First-principles data

BInS3 (#155) by r2SCAN+rVV10 => density 3.59 g/cm³, energy above competing phases 207 meV/atom, cohesive energy 4.05 eV/atom, states at Fermi level 0.02 per eV per atom
InMo2N3 (#160) by DFT (r2SCAN) => density 8.08 g/cm³, energy above competing phases 98 meV/atom, cohesive energy 5.03 eV/atom, states at Fermi level 0.22 per eV per atom
Be11CN6 (#146) by DFT (r2SCAN) => density 2.67 g/cm³, energy above competing phases 56 meV/atom, cohesive energy 5.35 eV/atom
H2Mo3N (#187) by DFT (r2SCAN) => density 9.26 g/cm³, energy above competing phases -22 meV/atom, cohesive energy 4.65 eV/atom, states at Fermi level 0.30 per eV per atom
Sb2V (#140), spin-unpolarized by DFT (r2SCAN) => density 8.13 g/cm³, cohesive energy 3.31 eV/atom, states at Fermi level 0.752 per eV per atom
Ba3NiTe4 (Cmcm) by DFT (r2SCAN) => density 5.27 g/cm³, energy above competing phases 38 meV/atom, cohesive energy 4.08 eV/atom, states at Fermi level 0.26 per eV per atom
β-NaFeO2-type MgN2Si by DFT (r2SCAN) => density 3.15 g/cm³, energy above competing phases -215 meV/atom, cohesive energy 5.36 eV/atom; vs experimental value: density = 3.14 g/cm³ (ceramic, 300 K)
Ni2FeCrO5 (C2/m) by r2SCAN+U => density 5.57 g/cm³
CoMn3P3 (#63) by r2SCAN+rVV10 => density 5.74 g/cm³, energy above competing phases 67 meV/atom, cohesive energy 4.28 eV/atom, states at Fermi level 0.54 per eV per atom
AlGeMn4Sn (#156) by DFT (r2SCAN) => density 6.50 g/cm³, energy above competing phases 75 meV/atom, cohesive energy 3.49 eV/atom, states at Fermi level 0.44 per eV per atom
BiMg3O5 (#2) by r2SCAN+rVV10 => density 6.06 g/cm³, energy above competing phases 47 meV/atom, cohesive energy 4.83 eV/atom
SrInO2(NO2) (Pmmn) by DFT (r2SCAN) => density 5.11 g/cm³, energy above competing phases 197 meV/atom, cohesive energy 4.45 eV/atom
Ba4CaGe (#129) by DFT (r2SCAN) => density 3.62 g/cm³, cohesive energy 2.72 eV/atom, states at Fermi level 0.44 per eV per atom
B2Co3Hf (#166) by DFT (r2SCAN) => density 10.52 g/cm³, energy above competing phases 32 meV/atom, cohesive energy 5.99 eV/atom, states at Fermi level 0.31 per eV per atom
Ba4Ir2O12Ti (#166) by DFT (r2SCAN) => density 6.82 g/cm³, energy above competing phases 66 meV/atom, cohesive energy 5.46 eV/atom
Ga3Ge2 (Cmmm) by DFT (r2SCAN) => density 5.79 g/cm³, energy above competing phases 194 meV/atom, cohesive energy 3.06 eV/atom, states at Fermi level 0.28 per eV per atom
Cr2GaC (P63/mmc) by DFT (r2SCAN) => density 6.50 g/cm³, energy above competing phases -36 meV/atom, cohesive energy 4.46 eV/atom, states at Fermi level 0.37 per eV per atom; vs experimental value: density = 6.81 g/cm³ (theoretical density from lattice parameters)
As2Se5Zr (#2) by r2SCAN+rVV10 => density 4.85 g/cm³, energy above competing phases 28 meV/atom, cohesive energy 3.85 eV/atom
Ca3LaGaSb4 (C2/m) by DFT (r2SCAN) => density 4.84 g/cm³, energy above competing phases 52 meV/atom, cohesive energy 3.64 eV/atom, states at Fermi level 0.03 per eV per atom
AsBa2 (#166) by DFT (r2SCAN) => density 3.73 g/cm³, cohesive energy 3.42 eV/atom, states at Fermi level 0.284 per eV per atom
GeNa2Zn (#194) by DFT (r2SCAN) => density 3.56 g/cm³, energy above competing phases 6 meV/atom, cohesive energy 2.07 eV/atom, states at Fermi level 0.06 per eV per atom
IrSe5W (#2) by r2SCAN+rVV10 => density 8.50 g/cm³, energy above competing phases 58 meV/atom, cohesive energy 4.61 eV/atom, states at Fermi level 0.17 per eV per atom
AlFeMn2 (#44) by DFT (r2SCAN) => density 6.18 g/cm³, energy above competing phases 25 meV/atom, cohesive energy 3.84 eV/atom, states at Fermi level 0.42 per eV per atom
N3PSi (#9) by DFT (r2SCAN) => density 2.99 g/cm³, energy above competing phases 8 meV/atom, cohesive energy 5.30 eV/atom
I7ScTe (#2) by r2SCAN+rVV10 => density 4.91 g/cm³, energy above competing phases 2 meV/atom, cohesive energy 2.59 eV/atom
F6KNaTi (#62) by DFT (r2SCAN) => density 2.79 g/cm³, energy above competing phases 19 meV/atom, cohesive energy 4.80 eV/atom
TiGe (Cmcm) by DFT (r2SCAN) => density 6.26 g/cm³, cohesive energy 4.91 eV/atom, states at Fermi level 0.453 per eV per atom; vs experimental value: TiGe (orthorhombic, Pmm2): density = 5.86 g/cm³
CCaO3 (#4) by DFT (r2SCAN) => density 2.86 g/cm³, cohesive energy 6.05 eV/atom; vs experimental value: CCaO3 (R-3c): cohesive energy = 2850 kJ/mol (standard enthalpy of atomisation); CCaO3 (calcite, R-3c): density = 2.71 g/cm³ (at STP)
LiP8Sc (#2) by DFT (r2SCAN) => density 2.53 g/cm³, energy above competing phases 49 meV/atom, cohesive energy 3.72 eV/atom
GeIn2Te4 (#79) by r2SCAN+rVV10 => density 5.78 g/cm³, energy above competing phases 110 meV/atom, cohesive energy 2.98 eV/atom
Ba3InN4Sc (#15) by DFT (r2SCAN) => density 4.77 g/cm³, cohesive energy 4.36 eV/atom, states at Fermi level 0.294 per eV per atom
BIr2Sc2 (#47) by DFT (r2SCAN) => density 11.10 g/cm³, energy above competing phases 139 meV/atom, cohesive energy 6.58 eV/atom, states at Fermi level 0.33 per eV per atom